DFT results

Compound; Case; Theory; Remark; Result
a-In-Ga-O (cation ratio In:Ga = 1:1); "Ga atom (bonded to 5 O; 3.82 Å from the defect) at an O vacancy with one H 3.7 Å away (charge -1; as H on metal; the missing O was bonded to 1 In and 2 Ga; the metals nearest to the vacant site are In at 1.5 Å, In at 2.0 Å, In at 2.4 Å, In at 3.3 Å and Ga at 3.3 Å)"; LAK on r2SCAN geometries; "such values missed their lab check; a learned potential made the glass; it may ionize in a larger cell; metals trap two of the electrons, and in HSE06 such forms are almost never as stable as charge +1"; quadrupole interaction constant C_Q of the ⁷¹Ga nucleus -9.9 MHz
freestanding (210)-oriented antipolar Pbca ZrO2 thin film with a thickness of 8 cation layers; indexed on a 10.1 × 5.3 × 5.1 Å cell, with 3 H2O taken up on each face per 74 Å² cell; PBEsol on r2SCAN+rVV10 geometries; not checked against measurements; "total energy referenced to the bulk monoclinic (P21/c) crystal and isolated H2O molecules at T = 0 K 167.4 meV per cation; E_rel of the parent crystal (reference: bulk monoclinic P21/c) 41.0 meV per cation"